First-principles data

1. KSnH (#40): LDA calculated smallest direct gap 0.366 eV
2. Li3Ba2NbN4(001) surface (#15), film 4.8 angstroms in thickness: GGA-PBEsol calculated smallest direct gap 1.498 eV
3. Ac2S2Te(10-11) surface (#164), film 11.1 angstroms in thickness: r2SCAN+SOC calculated smallest direct gap 1.362 eV
4. HgZnSSe(010) surface (#6), film 10.1 angstroms in thickness: GGA-PBEsol calculated smallest direct gap 1.178 eV